Computed values

According to PBEsol, an interstitial O atom in Al-Ca compound Al<sub>4</sub>Ca (No. 139) (remark: not checked against measurements) has a ΔE<sub>f</sub> relative to the most stable O site (Al-rich limit set by E<sub>f</sub> = 0 for a native defect) of 0.00 eV, a ΔE<sub>f</sub> relative to the most stable O site (Ca-rich limit set by E<sub>f</sub> = 0 for a native defect) of 0.27 eV and a ΔE<sub>f</sub> relative to the most stable O site (midpoint chemical potentials) of 0.01 eV.
According to r2SCAN, an interstitial O atom in Mo (No. 229) (remark: not checked against measurements) has a formation energy above that of the most favorable O site of 0.00 eV.